Q: What does PBEsol give for Ca2YAu2AgIn3 [Cm]?
A: The DOS within ~0.4 eV of EF is 0.500 states/eV per atom.

Task: estimate the r²SCAN+D3(BJ) result for an ultrathin sheet of calcium thorium iodide (CaThI6) [C2/m] (layer number N = 1).
Answer: electron affinity χ 3.42 eV

Task: estimate the HSE06 result for CaAgZn4 [F-43m].
Answer: DOS within ~0.4 eV of EF 0.351 states/eV per atom

Task: estimate the MACE-MPA-0 (machine-learned potential) result for the (110) surface of cesium uranium silver selenide (CsUAgSe3) [Cmcm] (d_slab = 4.0 Å).
Answer: surface energy per unit area 0.44 J/m²

Q: What does LDA give for a (001) film of CdSn4Se5 (about 15 Å thick ({100} on the underlying cubic axes), with S for the outermost Se)?
A: The electron work function is 4.41 eV.

Task: estimate the HSE06+D3(BJ) result for an ultrathin sheet of molybdenum rhenium selenide (MoReSe4) [Pmmn] (layer number N = 1).
Answer: DOS within ~0.2 eV of EF 0.376 states/eV per atom

Task: estimate the HSE06 result for MgCdHf2Ti2O10 [Cm].
Answer: median optical excitation energy 9.268 eV

Task: estimate the r²SCAN result for the (101) surface of Y5PtAu4 intermetallic [P4/mmm] (d_slab = 6.9 Å).
Answer: DOS within ~0.2 eV of EF 0.629 states/eV per atom

Task: estimate the r²SCAN result for gallium-site silicon in Au2Ga2Sn intermetallic [P63/mmc] (1 out of 12).
Answer: ΔE_sub 0.72 eV

Q: What does r²SCAN give for aluminum-site lead (next to 8 Al, 2 Mo and 2 Nb) in TaNbMoAl9 intermetallic [Fmm2] (1 out of 27)?
A: The DOS within ~0.4 eV of EF is 0.337 states/eV per atom.

Q: What does LDA give for hafnium titanium bromide (HfTiBr6) [P-31m] (remark: doubtful)?
A: The largest atomic spin magnetic moment is 0.348 Bohr magnetons.

Q: What does r²SCAN+D3(BJ) give for calcium-site bismuth in beta-Ca3N2 (1 out of 18)?
A: The ΔE_sub is 2.78 eV.

Q: What does r²SCAN give for scandium indium nitride (Sc3InN2) [P63/mmc] (remark: doubtful)?
A: The DOS within ~0.4 eV of EF is 0.332 states/eV per atom.

Task: estimate the HSE06+D3(BJ) result for lithium osmium chloride (Li2OsCl6) [R-3].
Answer: largest atomic spin magnetic moment 1.626 Bohr magnetons

Q: What does r²SCAN+SOC give for Mg2VI6 [C2/m]?
A: The total magnetic moment per atom is 0.33 μB/atom.

Task: estimate the HSE06 result for Nb6WPt [I4/mmm].
Answer: DOS within ~0.2 eV of EF 0.581 states/eV per atom